{"compound": "Ru", "space_group": "P63/mmc", "system": "F-S pair (F off-centre on a vacant Ru site and S on Ru's site), 96-site supercell, 2.53 Å apart, on lattice sites 2.71 Å apart, sharing no host neighbours, F beside 3 Ru", "method": "r²SCAN", "relaxation volume difference ΔΩ_rel (pair minus sum of isolated defects) [Å³]": -0.1, "maximum host-atom displacement [Å]": 0.13, "F Bader charge [e]": -0.71, "nearest F–Ru separation [Å]": 2.16, "displacement of F from the ideal lattice site [Å]": 0.89, "S Bader charge [e]": -0.50}
{"compound": "nickel monosilicide", "space_group": "Pnma", "system": "N_Ni–O_Ni defect pair, with both N and O off-center,, MnP-type structure, 96-site supercell, pair separation 4.03 Å (ideal site separation 2.69 Å), no shared host neighbours, N coordinated by 3 Si and 1 Ni, O by 3 Si", "method": "r²SCAN", "relaxation volume difference ΔΩ_rel (pair minus sum of isolated defects) [Å³]": -0.7, "maximum host-atom displacement [Å]": 0.33, "N Bader charge [e]": -2.18, "nearest N–Si separation [Å]": 1.80, "displacement of N from the ideal lattice site [Å]": 1.02, "O Bader charge [e]": -1.73}